Computed values

| Formula | System | Functional | Bond angle Al-H-Al [degrees] |
|---|---|---|---|
| theta-Al2O3 | H-F pair (H_i–F_O), charge 0, at a 3-fold site of O, C1 symmetry, atom: the defect's H, with 2 Al as neighbours | r²SCAN | 104 |